DFT results

a Ge vacancy near the interface of pseudomorphic Si0.5Ge0.5 on Si(001), 2.1 Å into the Si0.5Ge0.5 from interface 1, at a site bonded to 4 Si | HSE06 (remark: one site in one model; a nearby site is lower; a lower state of another sort isn't counted; this method missed its lab check) | vertical level above valence band of Si0.5Ge0.5 (charge 0 to -1) 0.55 eV | relaxation energy after the vertical transition (charge 0 to -1) 0.19 eV | vertical level above valence band of Si0.5Ge0.5 (charge -1 to 0) 0.18 eV | relaxation energy after the vertical transition (charge -1 to 0) 0.18 eV | mass-weighted displacement ΔQ between the charge states (0/-1) 3.0 amu^½ Å